Computed values

amorphous Hf90Lu10 oxynitride with 50% N | r²SCAN+rVV10 (remark: a learned potential made the glass) | dens. 10.17 g/cc | Young's modulus of elasticity 164 GPa | average cation CN 5.83 | mean nearest-neighbour bond distance 2.146 Å | energy of formation from the elements -2.70 eV/atom
a-Sb11Si5Se84 | r²SCAN+rVV10 (remark: a learned potential made the glass) | dens. 4.374 g/cc | Young's modulus of elasticity 13.3 GPa | average CN 2.23 | mean nearest-neighbour bond distance 2.434 Å | energy of formation from the elements -0.0547 eV/atom
a-In11Sn7Se82 | r²SCAN+rVV10 (remark: a learned potential made the glass) | dens. 4.796 g/cc | Young's modulus of elasticity 19.5 GPa | average CN 2.61 | mean nearest-neighbour bond distance 2.531 Å | energy of formation from the elements -0.155 eV/atom
a-Si0.86La0.14O0.526N0.936 | r²SCAN+rVV10 (remark: a learned potential made the glass) | dens. 3.554 g/cc | Young's modulus of elasticity 161 GPa | average cation CN 4.46 | mean nearest-neighbour bond distance 1.921 Å | energy of formation from the elements -1.82 eV/atom